Computed values

reaction RuCp2* → Ru(cyclo[CCHCHCHCH])(Cp)* + H* on Ru(0001) by r2SCAN+rVV10//rev-vdW-DF2 (remark: this method puts whole depositions too far uphill) -> energy of reaction with all species adsorbed separately -2.57 eV
wurtzite BeO with Zn on 33.3% of the cation sites, stress-free, one quasi-random Be32Zn16O48 cell, single domain by r²SCAN (remark: not checked against measurements) -> piezoelectric tensor element e33 0.60 C/m², piezoelectric tensor element e31 -0.36 C/m², piezoelectric tensor element e15 -0.21 C/m², thin-film piezoelectric stress constant e31,f (clamped) -0.55 C/m²
bilayer-stepped 4H-SiC(000-1):H surface, reaction SiCl2(g) + H* → SiHCl2* (insertion in a surface bond) at a surface Si atom at a step's edge, periodic surface cell, 2.62 nm² by transition-state theory on HSE06-D3(BJ)//r2SCAN+rVV10 (remark: not checked against measurements) -> lg(r/s⁻¹) per free surface site, gas → TS, 1 Torr, 1100 °C 1.4, lg(r/s⁻¹) per free surface site, gas → TS, 1 Torr, 1350 °C 1.5, lg(r/s⁻¹) per free surface site, gas → TS, 1 Torr, 1600 °C 1.7, log10 k (s⁻¹) for barrier crossing from the adsorbed state, 1100 °C 8.9, log10 k (s⁻¹) for barrier crossing from the adsorbed state, 1350 °C 9.4, log10 k (s⁻¹) for barrier crossing from the adsorbed state, 1600 °C 9.8
HfSiO4 glass, one H2O molecule, at rest in the lowest-energy site of one cell, centered 2.5 Å from the nearest atom of the pristine glass, shortest contact H–O 1.63 Å by r2SCAN+rVV10 (remark: a learned potential made the glass; for the intact gas, which may also react with the glass) -> harmonic vibrational frequency of the guest's 7th highest mode with the glass atoms frozen 340 cm^-1, harmonic vibrational frequency of the guest's 8th highest mode with the glass atoms frozen 240 cm^-1, harmonic vibrational frequency of the guest's 9th highest mode with the glass atoms frozen 140 cm^-1
tetragonal (P42/nmc) Hf0.5Zr0.5O2 with Ti on 6.25% of the cation sites, clamped to the polar phase's (111) plane at -1% biaxial strain, in its own lowest orientation, one quasi-random Hf15Zr15Ti2O64 cell by DFT-LDA (remark: not checked against measurements; the tetragonal cell is distorted, and is tetragonal only on average) -> average high-frequency dielectric constant ε_∞ 5.43
gaseous GaH3(PMe3), name: trihydrido(trimethylphosphine)gallium by PBE0-D3(BJ)//ωB97X-D3(BJ) (remark: not checked against measurements; the ion is at best metastable) -> vertical photodetachment energy of the anion (loosely associated fragments) 1.21 eV
the aqueous equilibrium [Ni(H2O)6]²⁺ + C4H4O4²⁻ ⇌ [Ni(C4H4O4)(H2O)5] + H2O, ligand, in any protonation state: succinate by ωB97M-V/SMD//B3LYP-D4 with 12 explicit outer waters (remark: this method missed its lab check; the method's mean absolute error on like measurements is 1.8 log units) -> decadic logarithm of the complexation constant at 25 °C 7.0, Δ_rG° at 25 °C -39.8 kJ/mol
a-InGaZnO (In:Ga:Zn = 3:1:2), O atom (bonded to 3 In; 3.38 Å from the defect) at interstitial H (charge +1; as a hydroxyl; nearest metals Ga at 2.4 Å, In at 2.6 Å, In at 2.6 Å, Zn at 2.7 Å and In at 2.8 Å) by r²SCAN (remark: such values missed their lab check; a learned potential made the glass) -> oxygen-17 quadrupolar coupling C_Q 5.78 MHz, electric-field-gradient (EFG) asymmetry η 0.44
gaseous TaMeCl2, name: dichloro(methyl)tantalum by CCSD(T)//ωB97X-D3(BJ) (remark: not checked against measurements; a ground state's spin is unsure) -> vertical IP 7.47 eV, first adiabatic ionization energy 7.17 eV, electron affinity at the fixed neutral geometry 1.11 eV, electron affinity (adiabatic) 1.21 eV, VDE (anion) 1.40 eV
gas-phase dissociative electron attachment e⁻ + Nb(NtBu)Cl3 → Nb(NtBu)Cl2⁻ + Cl by r2SCAN-D4//ωB97X-D3(BJ) (remark: not checked against measurements; a ground state's spin is unsure) -> E_th (thermochemical, 0 K) 3.10 eV
the reaction NH2* → NH* + H* on Mo(111) by r2SCAN+rVV10//rev-vdW-DF2 (remark: not checked against measurements) -> energy of reaction with all species adsorbed separately -0.28 eV
hydroxylated m-ZrO2(-111) surface (4.5 bridging OH/nm²), reaction [C4H9O]* + Ru(tmm)(CO)3 → [C4H9O]Ru(tmm)(CO)2* + CO (Ru(tmm)(CO)3 = tricarbonyl(trimethylenemethane)ruthenium) at a full inhibitor layer of butanal (bound by butanal + H* → C4H9O*; 3.0 per nm²), less one molecule per cell,, simulation cell cross-section 1.33 nm² by ωB97M-V//r2SCAN+rVV10 (remark: not checked against measurements; the separated products may be too high) -> reaction energy including product desorption, relative to the separated reactants 0.87 eV